We ran GGA-PBEsol on tetragonal Mo-Co compound MoCo8 (I4/mmm) and found that its magnetic moment is 0.99 μB/atom.
When a (100)-oriented slab of hafnium silicide Hf3Si (roughly 11 Å in thickness, outermost Hf sites occupied by Ti) is calculated with r²SCAN, the magnetic moment is 0.07 μB/atom.
We ran rVV10+U on substitutional vanadium on the chromium site in trigonal strontium manganese chromium oxide SrMnCr2O8 (P-3) (1 of 6 replaced) (remark: not the ground state) and found that its total magnetic moment per cell is 14 μB and its max. atomic spin moment ms is 4.230 μB.
We ran r²SCAN+rVV10 on a sheet of SnSiTe3 (P-31m) (2 layers) and found that its energy of cleavage is 0.31 J/m^2.
When tetragonal Mg-Pd-In compound Mg4Pd3In (P4/mmm) is calculated with GGA-PBEsol, the DOS near EF (about ±0.4 eV) is 0.336 states/eV per atom.
When a (001)-oriented slab of Ti-Co compound Ti2Co (parent-cubic {100} orientation, thickness of about 10 Å, with replacement of the outermost titanium by zirconium) is calculated with WC, the WF is 4.05 eV.
When a (1 0 0)-oriented surface of monoclinic W-Mo-Al compound WMo2Al8 (C2/m) (d_slab = 13.5 Å) is calculated with r²SCAN+SOC, the WF is 4.08 eV.
We ran r²SCAN+SOC on substitutional germanium on the silicon site (Ge_Si) in orthorhombic barium gallium silicide Ba2Ga3Si (Fmmm) (1 of 4 replaced) and found that its DOS near EF (about ±0.4 eV) is 0.415 states/eV per atom.